Compound; Space group; System; Functional; Remark; Activation energy of diffusion at a fixed vacancy concentration [eV]
NbN; P-6m2; La migration by the vacancy mechanism, on Nb's site, paired with a vacancy of Nb; r2SCAN; this method missed its lab check; 1.87